Computed values

SnGeBi4S8 (C2/m), sheet, 2 layers by HSE → conduction band minimum below the vacuum level 5.23 eV
HfO2 (Pca21), (100) surface, 10.4 Å film by vdW-DF-cx → conduction band minimum below the vacuum level 2.95 eV [experiment: HfO2 (phase not stated): electron affinity 2.5 eV]
SnGeSb2Te5 (Cm), (010) surface, 12.4 Å film by HSE → conduction band minimum below the vacuum level 3.93 eV
monoclinic HfTiO4 (No. 13), (001)-oriented surface, 10.2-Å-thick slab by RPBE → conduction band minimum below the vacuum level 3.64 eV
InGaTe2, isolated sheet by r²SCAN (remark: doubtful) → conduction band minimum below the vacuum level 3.83 eV
monoclinic Si2GeN4 (No. 11), (010)-oriented surface, 4.4-Å-thick slab by HSE06@PBE → conduction band minimum below the vacuum level 4.86 eV
monoclinic BiSb3Se6 (No. 8), isolated sheet, N = 2 layers by r²SCAN+D3(BJ) → conduction band minimum below the vacuum level 4.90 eV
trigonal Zn3SSe2 (No. 156), (11-20)-oriented surface, 4.0-Å-thick slab by HSE06@PBE → conduction band minimum below the vacuum level 3.14 eV
rhombohedral InAlPSb (No. 160), (11-20)-oriented surface, 8.4-Å-thick slab by DFT-LDA → conduction band minimum below the vacuum level 4.28 eV
In2GaP3 (I-4m2), (100) surface, 8.2 Å film by GGA-PBE → conduction band minimum below the vacuum level 3.96 eV
monoclinic WMoO4 (No. 8), isolated sheet, 1-layer-thick film by DFT-LDA → conduction band minimum below the vacuum level 5.75 eV
Sc3GaN4 (I4/mmm), (100) surface, 6.7 Å film by r²SCAN → conduction band minimum below the vacuum level 2.57 eV
monoclinic Ga4TeSe3 (No. 8), isolated sheet, N = 2 layers by PBE+D3(BJ) → conduction band minimum below the vacuum level 3.94 eV
t-ZrO2, (100)-oriented surface, 5.4-Å-thick slab by PBE0@PBE → conduction band minimum below the vacuum level 1.13 eV [experiment: ZrO2 (phase not stated): electron affinity 2.4 eV]
tetragonal Sr4As2O (No. 139), (100)-oriented surface, 12.2-Å-thick slab by r²SCAN → conduction band minimum below the vacuum level 2.65 eV
rhombohedral ScAlO3 (No. 160), (11-20)-oriented surface, 11.2-Å-thick slab by GGA-PBEsol → conduction band minimum below the vacuum level 2.49 eV